DFT results

According to DFT (r2SCAN), stannite-type CdCu₂GeTe₄ has an atomic volume of 28.7 Å^3/atom.